DFT results

According to PET-MAD-S 1.6 (machine-learned potential), monoclinic Sc$_{4}$Se$_{5}$S (Pm) (remark: without LO-TO splitting) has a highest phonon wavenumber at q = 0 (without LO–TO splitting) of 335 cm-1. According to SevenNet-0 (machine-learned potential), MAX-phase Hf$_{2}$AlC (on the lattice of Hf2GaC) (remark: without LO-TO splitting) has a highest phonon wavenumber at q = 0 (without LO–TO splitting) of 541 cm-1.